First-principles data

According to vdW-DF2, the (010) surface of AgSnCrSe3 (space group Cmcm) (14.4 Å film) (remark: doubtful: it includes the strain energy of another functional's geometry) has a surface energy γ of 0.21 J/m2.
At the DFT (r2SCAN) level, a neutral iridium-site vacancy (V_Ir) (next to 6 Fe and 6 Ir) in FeIr₂ (space group P2₁/m) (24-atom supercell) shows an average DOS within approximately ±0.4 eV of the Fermi level of 0.854 states/eV per atom, an electron spin polarization in an energy window around EF of -3.64 %, a net spin magnetic moment per cell of 0.663 μ_B and a highest spin magnetic moment among all atomic sites of 3.099 μ_B.
According to EAM (force field), Pt₂Pd₇ (space group P6̄2m) has a GH of 38.68 GPa, a Young's modulus E in the Hill approximation of 108.0 GPa, an elastic constant C11 of 235.3 GPa, an elastic constant C12 of 145.5 GPa, an elastic constant C13 of 127.6 GPa and an elastic constant C33 of 298.6 GPa.
At the hybrid DFT (HSE06) level, a substitutional hydrogen impurity at the nitrogen site (H_N) in pyrite-type PdN₂ (substituted fraction x = 1/32) (remark: doubtful: it includes the strain energy of another functional's geometry) shows an energy of substitution of 0.58 eV.
According to DFT (r2SCAN), a substitutional iridium impurity at the strontium site (Ir_Sr) in SrCu₂O₂ (space group I4₁/amd) (25% Ir doping) has a net spin magnetic moment per cell of 3 μ_B.
At the DFT (r2SCAN) level, Te substituting for I in Cs2CaCl2I2 (space group I4/mmm) (1 in 10) (remark: doubtful) shows a lattice constant c of 19.17 angstrom.
According to SG4, a (010)-oriented LaNi₂Al₅ surface (space group Immm) (slab thickness = 7.0 Å) has an average DOS within approximately ±0.2 eV of the Fermi level of 0.560 states/eV per atom.
At the HSEsol level, a neutral magnesium-site vacancy (V_Mg) in Mg₂Y₃CrS₈ (space group R3̄m) (28-atom supercell) shows a calculated largest energy gap near the Fermi level of 1.156 eV, a calculated ε(lowest unoccupied) − ε(highest occupied) of 0.000 eV, a net spin magnetic moment per cell of 4 μ_B and a highest spin magnetic moment among all atomic sites of 3.068 μ_B.
According to hybrid DFT (HSE06), a (112̄0)-oriented Mg₂Cd₂Se₃Te surface (space group R3m) (slab thickness = 6.5 Å) has a calculated energy gap of 2.66 eV.
At the DFT (PBEsol) level, a substitutional cadmium impurity at the titanium site (Cd_Ti) in Ruddlesden–Popper Sr₃Ti₂O₇ (substituted fraction x = 1/8) (remark: doubtful: the moment doesn't fit the electron count, so bands are partly filled on this k-mesh) shows a calculated largest energy gap near the Fermi level of 1.589 eV and a calculated ε(lowest unoccupied) − ε(highest occupied) of 0.000 eV. Measurements on undoped Sr3Ti2O7 (layered perovskite, I4/mmm) find a band gap of 3.2 eV.
At the HSE06+D3 level, a sheet of Cu2SnBr6 (space group R-3) (4 layers) shows an average nearest-neighbor distance of 2.410 angstrom, a separation of the outermost nuclei along the surface normal of 22.72 angstrom and an avg. interlayer spacing of 6.532 angstrom.
According to DFT (r2SCAN), Ba₆Ag₅Ga (space group C2/m) has a length of lattice vector a of 10.03 angstrom, a lattice constant b of 17.29 angstrom and a lattice constant c of 5.756 angstrom.